First-principles data

Si2Te3 (silicon sesquitelluride) [P63/mmc, no. 194] / r2SCAN, from the optical spectrum / plasma energy of the free electrons 3.77 eV
Ti8O5N3F8 [Pmmm, no. 47] / r2SCAN, from the optical spectrum / plasma energy of the free electrons 3.20 eV
CaNi8F24 [R32, no. 155], wavelength: 555, thickness: 200 / r2SCAN, from the optical spectrum / plasma energy of the free electrons 1.76 eV
K2In2BiAs [P4/nmm] / r2SCAN+rVV10, from the optical spectrum / plasma energy of the free electrons 4.05 eV
La3CuNi2O9 [P-3c1], wavelength: 633, thickness: 10 / r2SCAN, from the optical spectrum / plasma energy of the free electrons 2.80 eV
DyZrPb [P4/nmm, no. 129] / r2SCAN, from the optical spectrum / plasma energy of the free electrons 2.74 eV
Ba4TiTa3O12 [P4/mmm] / r2SCAN, from the optical spectrum / plasma energy of the free electrons 3.76 eV
La8GeSb5 [I-4, no. 82] / r2SCAN+rVV10, from the optical spectrum / plasma energy of the free electrons 1.95 eV
TiRe5O18 [P-3m1, no. 164] / r2SCAN, from the optical spectrum / plasma energy of the free electrons 3.91 eV
In2AlS4 [Fd-3m, no. 227] / r2SCAN, from the optical spectrum / plasma energy of the free electrons 3.69 eV
Hg2In3 [I-43d, no. 220] / r2SCAN, from the optical spectrum / plasma energy of the free electrons 3.60 eV
Tl2CdTaS2 [R3m, no. 160] / r2SCAN+rVV10, from the optical spectrum / plasma energy of the free electrons 5.49 eV
LiPo4Te3 [Pbam, no. 55], wavelength: 633, thickness: 10 / r2SCAN, from the optical spectrum / plasma energy of the free electrons 6.42 eV
K2Cu3Se3 [Cmcm] / r2SCAN+rVV10, from the optical spectrum / plasma energy of the free electrons 2.69 eV
Li2Rh3Si5 [Ibam] / r2SCAN, from the optical spectrum / plasma energy of the free electrons 3.12 eV
In6Ga [Pbcm, no. 57] / r2SCAN, from the optical spectrum / plasma energy of the free electrons 5.69 eV
Sc17Ti18N36 [C2/m, no. 12] / r2SCAN, from the optical spectrum / plasma energy of the free electrons 3.24 eV
Ca3LaIr [P4/mmm] / r2SCAN, from the optical spectrum / plasma energy of the free electrons 3.06 eV
NaW3O8 [Pmma, no. 51] / r2SCAN, from the optical spectrum / plasma energy of the free electrons 3.88 eV
LaSb2O [Pmn21, no. 31] / r2SCAN, from the optical spectrum / plasma energy of the free electrons 1.95 eV
LuSe2 [P4/nmm, no. 129] / r2SCAN, from the optical spectrum / plasma energy of the free electrons 5.68 eV
BiScSe2 [R-3m, no. 166] / r2SCAN+rVV10, from the optical spectrum / plasma energy of the free electrons 4.09 eV
BaTaO3 [Pm-3m, no. 221] / r2SCAN, from the optical spectrum / plasma energy of the free electrons 4.87 eV
In3TaS2 [R3m, no. 160] / r2SCAN+rVV10, from the optical spectrum / plasma energy of the free electrons 5.67 eV
Cu5Te4 [Pmm2, no. 25], wavelength: 633, thickness: 10 / r2SCAN, from the optical spectrum / plasma energy of the free electrons 4.04 eV
NbWS4 [P-6m2] / r2SCAN, from the optical spectrum / plasma energy of the free electrons 2.25 eV
Na3CaSi8 [P-3m1, no. 164] / r2SCAN, from the optical spectrum / plasma energy of the free electrons 3.57 eV
MgHf3S6 [I41/amd] / r2SCAN+rVV10, from the optical spectrum / plasma energy of the free electrons 2.39 eV
Na2PdSn [F-43m, no. 216] / r2SCAN, from the optical spectrum / plasma energy of the free electrons 5.91 eV
K2AgAu2 [Immm, no. 71], wavelength: 633, thickness: 10 / PBEsol, from the optical spectrum / plasma energy of the free electrons 4.53 eV
Mg5ZnGa2 [I4/mcm, no. 140] / r2SCAN, from the optical spectrum / plasma energy of the free electrons 5.69 eV
KBa3Bi3SnO12 [R-3m, no. 166] / r2SCAN+rVV10, from the optical spectrum / plasma energy of the free electrons 2.29 eV